Computed values

Calculations on tetragonal NiPt8 (space group I4/mmm) with DFT-r2SCAN yield a plasma frequency of 7.03 eV, a √⟨v_F²⟩ of 5.68 ×10⁵ m/s, a λ × ρ0 of 6.23 ×10⁻¹⁶ Ω m², a smallest principal plasma frequency of 6.29 eV, a maximum Drude plasma frequency of 8.31 eV and a ρ × λ (best axis) of 4.25 ×10⁻¹⁶ Ω m². Calculations on Fe2Rh3Al (space group Cmmm) with DFT-r2SCAN yield a plasma frequency of 4.36 eV, a √⟨v_F²⟩ of 4.03 ×10⁵ m/s, a λ × ρ0 of 14.3 ×10⁻¹⁶ Ω m², a smallest principal plasma frequency of 3.76 eV, a maximum Drude plasma frequency of 4.81 eV and a ρ × λ (best axis) of 10.9 ×10⁻¹⁶ Ω m². Calculations on Y2TaRh4Ge3 (space group P-4m2) with DFT-r2SCAN yield a plasma frequency of 2.38 eV, a √⟨v_F²⟩ of 2.82 ×10⁵ m/s, a λ × ρ0 of 26.7 ×10⁻¹⁶ Ω m², a smallest principal plasma frequency of 1.33 eV, a maximum Drude plasma frequency of 2.76 eV and a ρ × λ (best axis) of 19.8 ×10⁻¹⁶ Ω m². Calculations on Sc2HfInC (space group P4/mmm) with DFT-r2SCAN yield a plasma frequency of 3.13 eV, a √⟨v_F²⟩ of 4.23 ×10⁵ m/s, a λ × ρ0 of 21.3 ×10⁻¹⁶ Ω m², a smallest principal plasma frequency of 2.98 eV, a maximum Drude plasma frequency of 3.42 eV and a ρ × λ (best axis) of 17.9 ×10⁻¹⁶ Ω m². Calculations on tetragonal CuSn4 (space group P4/mmm) with DFT-r2SCAN yield a plasma frequency of 8.72 eV, a √⟨v_F²⟩ of 12.4 ×10⁵ m/s, a λ × ρ0 of 8.49 ×10⁻¹⁶ Ω m², a smallest principal plasma frequency of 8.61 eV, a maximum Drude plasma frequency of 8.96 eV and a ρ × λ (best axis) of 8.28 ×10⁻¹⁶ Ω m². With DFT-r2SCAN, we obtain for rhombohedral SrIrGaSn (space group R3m) a plasma frequency of 4.59 eV, a √⟨v_F²⟩ of 5.61 ×10⁵ m/s, a λ × ρ0 of 14.0 ×10⁻¹⁶ Ω m², a smallest principal plasma frequency of 3.53 eV, a maximum Drude plasma frequency of 5.04 eV and a ρ × λ (best axis) of 12.3 ×10⁻¹⁶ Ω m². Calculations on NbNiAl (space group I4mm) with DFT-r2SCAN yield a plasma frequency of 4.34 eV, a √⟨v_F²⟩ of 4.25 ×10⁵ m/s, a λ × ρ0 of 12.6 ×10⁻¹⁶ Ω m², a smallest principal plasma frequency of 4.03 eV, a maximum Drude plasma frequency of 4.48 eV and a ρ × λ (best axis) of 11.6 ×10⁻¹⁶ Ω m². With DFT-r2SCAN, we obtain for MnCo4Ga3 (space group R-3m) a plasma frequency of 3.52 eV, a √⟨v_F²⟩ of 3.62 ×10⁵ m/s, a λ × ρ0 of 16.7 ×10⁻¹⁶ Ω m², a smallest principal plasma frequency of 0.97 eV, a maximum Drude plasma frequency of 4.25 eV and a ρ × λ (best axis) of 11.4 ×10⁻¹⁶ Ω m². Calculations on rhombohedral Zr2GaC (space group R3m) with DFT-r2SCAN yield a plasma frequency of 3.90 eV, a √⟨v_F²⟩ of 5.95 ×10⁵ m/s, a λ × ρ0 of 20.0 ×10⁻¹⁶ Ω m², a smallest principal plasma frequency of 1.75 eV, a maximum Drude plasma frequency of 4.62 eV and a ρ × λ (best axis) of 14.6 ×10⁻¹⁶ Ω m². Calculations on tetragonal La2TaPt3Si4 (space group P-4m2) with DFT-r2SCAN yield a plasma frequency of 3.24 eV, a √⟨v_F²⟩ of 4.52 ×10⁵ m/s, a λ × ρ0 of 26.0 ×10⁻¹⁶ Ω m², a smallest principal plasma frequency of 1.46 eV, a maximum Drude plasma frequency of 3.83 eV and a ρ × λ (best axis) of 19.7 ×10⁻¹⁶ Ω m². With DFT-r2SCAN, we obtain for tetragonal CrPt8 (space group I4/mmm) a plasma frequency of 6.24 eV, a √⟨v_F²⟩ of 3.91 ×10⁵ m/s, a λ × ρ0 of 5.81 ×10⁻¹⁶ Ω m², a smallest principal plasma frequency of 6.18 eV, a maximum Drude plasma frequency of 6.34 eV and a ρ × λ (best axis) of 5.54 ×10⁻¹⁶ Ω m². With DFT-r2SCAN, we obtain for tetragonal HfCo4Al8 (space group I4/mmm) a plasma frequency of 3.18 eV, a √⟨v_F²⟩ of 3.19 ×10⁵ m/s, a λ × ρ0 of 17.0 ×10⁻¹⁶ Ω m², a smallest principal plasma frequency of 2.98 eV, a maximum Drude plasma frequency of 3.28 eV and a ρ × λ (best axis) of 16.4 ×10⁻¹⁶ Ω m². With DFT-r2SCAN, we obtain for tetragonal Ag2Zn2Ga (space group P4/mbm) a plasma frequency of 6.68 eV, a √⟨v_F²⟩ of 10.8 ×10⁵ m/s, a λ × ρ0 of 12.5 ×10⁻¹⁶ Ω m², a smallest principal plasma frequency of 6.36 eV, a maximum Drude plasma frequency of 7.27 eV and a ρ × λ (best axis) of 10.7 ×10⁻¹⁶ Ω m². With DFT-r2SCAN, we obtain for TaPd2Cu (space group Pmmn) a plasma frequency of 3.96 eV, a √⟨v_F²⟩ of 4.26 ×10⁵ m/s, a λ × ρ0 of 14.5 ×10⁻¹⁶ Ω m², a smallest principal plasma frequency of 3.28 eV, a maximum Drude plasma frequency of 4.77 eV and a ρ × λ (best axis) of 10.5 ×10⁻¹⁶ Ω m². Calculations on orthorhombic V2MoGe6 (space group C222) with DFT-r2SCAN yield a plasma frequency of 1.81 eV, a √⟨v_F²⟩ of 2.62 ×10⁵ m/s, a λ × ρ0 of 45.1 ×10⁻¹⁶ Ω m², a smallest principal plasma frequency of 1.74 eV, a maximum Drude plasma frequency of 1.86 eV and a ρ × λ (best axis) of 41.1 ×10⁻¹⁶ Ω m². With DFT-r2SCAN, we obtain for NiRhZnSn (space group F-43m) a plasma frequency of 6.29 eV, a √⟨v_F²⟩ of 6.03 ×10⁵ m/s and a λ × ρ0 of 8.03 ×10⁻¹⁶ Ω m².